Calculated properties

Crystal & Space group & Case & Method & Result \\
\hline
Ag$_2$CdGeS$_2$Se$_2$ & Fmm2 & - & PET-OMat-S (machine-learned potential) & wavenumber of the lowest-lying optical phonon at the Brillouin zone centre (negative if imaginary) 31.57 cm-1 \\
Zr$_3$Mg$_2$ & R$\bar{3}$m & - & vdW-DF-C09 & wavenumber of the lowest-lying optical phonon at the Brillouin zone centre (negative if imaginary) 96.59 cm-1 \\
In2Ga3AlSb6 & P3m1 & - & PET-MAD-S 1.6 (machine-learned potential) & wavenumber of the lowest-lying optical phonon at the Brillouin zone centre (negative if imaginary) 25.31 cm-1; lattice thermal conductivity (κ$_{xx}$ + κ$_{yy}$ + κ$_{zz}$)/3 at 300 K 11.31 W/m·K; lattice thermal conductivity perpendicular to the c axis at 300 K 13.15 W/m·K; κ$_L$ along the c axis at 300 K 7.645 W/m·K; average lattice thermal conductivity of the isotopically pure crystal at 300 K 11.44 W/m·K \\
vulcanite copper monotelluride & - & - & r2SCAN+D3(BJ) & wavenumber of the lowest-lying optical phonon at the Brillouin zone centre (negative if imaginary) 72.62 cm-1 \\
PtCuGa$_2$ & I$\bar{4}$m2 & - & PET-OMat-S (machine-learned potential) & wavenumber of the lowest-lying optical phonon at the Brillouin zone centre (negative if imaginary) 55.52 cm-1 \\
Sr$_3$Cu$_2$Mg$_2$P$_4$ & P$\bar{3}$m1 & - & DFT-PBEsol & wavenumber of the lowest-lying optical phonon at the Brillouin zone centre (negative if imaginary) 64.75 cm-1 \\
CaTaIr$_2$Al & I$\bar{4}$m2 & - & DFT-HSE06 & wavenumber of the lowest-lying optical phonon at the Brillouin zone centre (negative if imaginary) 126.8 cm-1 \\
SnSe2O6 & P21/c & +2.4% biaxial strain in the (100) plane & SevenNet-l3i5 (machine-learned potential) & wavenumber of the lowest-lying optical phonon at the Brillouin zone centre (negative if imaginary) 25.55 cm-1 \\
scandium(III) sulfide (Sc$_2$S$_3$) & R$\bar{3}$ & at a pressure of 1.5 GPa & r2SCAN+D3(BJ) & wavenumber of the lowest-lying optical phonon at the Brillouin zone centre (negative if imaginary) 131.7 cm-1; orientationally averaged electronic relative permittivity ε$_r$,∞ 7.172; direction-averaged n(0) 2.678; optical birefringence (extraordinary minus ordinary) -0.118 \\
BaBeGeO$_4$ & Cm & with the lattice vectors of BaBeSiO$_4$ & DFT-PBEsol & wavenumber of the lowest-lying optical phonon at the Brillouin zone centre (negative if imaginary) -43.62 cm-1; orientationally averaged electronic relative permittivity ε$_r$,∞ 3.293; direction-averaged n(0) 1.815 \\
Ga5P3As2 & Cm & at 1 GPa & DFT-PBEsol & wavenumber of the lowest-lying optical phonon at the Brillouin zone centre (negative if imaginary) 69.47 cm-1 \\
Y3InN & Pm-3m & +1.5% biaxial strain in the (001) plane & DFT-r2SCAN & wavenumber of the lowest-lying optical phonon at the Brillouin zone centre (negative if imaginary) 107.1 cm-1; ρ$_{ab}$ (phonon-limited, 300 K) 26.59 uOhm cm; ρ$_c$ (phonon-limited, 300 K) 27.35 uOhm cm; electron-phonon mass enhancement parameter λ 0.219; conduction-electron mean free path at 300 K 9.185 nm \\